DFT results

When RuCo2PdNi4 in P-4m2, #115 is calculated with PBEsol, the E_form is 0.09 eV per atom.
When InB4PSb4 in I-4, #82 is calculated with SCAN+rVV10, the E_form is 0.32 eV per atom.
When ZrPtGa in P-62m, #189 is calculated with PBEsol, the E_form is -1.01 eV per atom.
When CrRu6Sn in P4/mmm, #123 is calculated with PBEsol, the E_form is 0.14 eV per atom.
We ran MACE-MPA-0 (machine-learned potential) on Ti2Mo2C3 in R3m, #160 and found that its E_form is -0.47 eV per atom.
When Zr3CrIn2C2 in P3m1, #156 is calculated with WC (remark: doubtful: it includes the strain energy of another functional's geometry), the E_form is -0.57 eV per atom.
We ran SevenNet-l3i5 (machine-learned potential) on Cr3NiN in P-4m2, #115 (remark: doubtful) and found that its E_form is -0.20 eV per atom.
We ran HSE06+D3(BJ) on C50H48N6Se2 in P-1, #2 (remark: doubtful: it includes the strain energy of another functional's geometry) and found that its E_form is 0.03 eV per atom.
We ran MACE-MPA-0 (machine-learned potential) on rutile NbO2 and found that its E_form is -2.59 eV per atom. Measurements on NbO2 (P42/mnm) find a formation enthalpy of -2.75 eV/atom (rutile type).
We ran AM05 on Sc2InGaO6 in R3, #146 (remark: doubtful: it includes the strain energy of another functional's geometry) and found that its E_form is -2.70 eV per atom.
When Ir2Ni2Ge3Si in Pm, #6 is calculated with TPSS (remark: doubtful: it includes the strain energy of another functional's geometry), the E_form is -0.39 eV per atom.
When Mg2ZrRh4Ge in P4/mmm, #123 is calculated with PBEsol, the E_form is -0.71 eV per atom.